Calculated properties

r2SCAN+rVV10 predicts that a shorted capacitor of polar (Pca21) Hf0.5Zr0.5O2 (001) between W(110) electrodes (8 cation planes thick, ordered alloy, bcc W strained to fit the film, abrupt single-domain model, polarization counted from cubic fluorite, polarized from bottom to top, with one added O atom in the bottom electrode, one per 79 Å², neutral cell) (remark: not checked against measurements; the added atom left the layer that it was put in) has a nearest-neighbour W distance of the extra O after relaxation of 1.97 Å and a distance from the added O to the nearest O (after relaxation) of 2.42 Å.